DFT results

Q: What does r²SCAN give for In4Ga2P3As3 (Cm) (remark: doubtful: it includes the strain energy of another functional's geometry)?
A: The formation energy per atom is -0.4 eV per atom.